PET-MAD-S 1.6 (machine-learned potential) gives SnGe2N4 (R3m) (+1.6% biaxial strain in the (0001) plane) a mean atomic volume of 11.3 Å3/atom.